DFT results

Fe$_{2}$CaSi$_{2}$ (I4/mmm); LDA; net moment: 0.53 μB/atom
AlZn$_{2}$Pd$_{6}$La$_{3}$ (10$\bar{1}$0) (P$\bar{3}$m1), d$_{slab}$ = 4.9 Å; HSEsol; work function: 3.97 eV
D019 GaFe$_{3}$, point defect Na$_{Ga}$, 1/6 substitution; HSE12; density of states within about 0.4 eV of the Fermi level: 0.300 states/eV per atom; spin polarisation near the Fermi level: -22.53 %; net spin moment of the cell: 53.51 μB; largest spin moment on one atom: 3.207 μB
PdPtSi$_{4}$ (R$\bar{3}$m); MS-B86bl; density of states within about 0.2 eV of the Fermi level: 0.319 states/eV per atom